When TaNbCN (space group Cm) (P = 6 GPa) is calculated with DFT-PBE, the calculated energy band gap is 0.00 eV.
When CdZnGeO4 (space group Imma) (in the CdZnSiO4 lattice) is calculated with HSE06@PBE, the calculated energy band gap is 2.31 eV.
We ran HSE06@PBE on CsRbLi4Cl6 (space group C2/m) (+0.5% biaxial strain in the (001) plane) and found that its calculated energy band gap is 6.39 eV.
When ScInH2F2 (space group R3m) is calculated with DFT (LDA), the calculated energy band gap is 0.58 eV.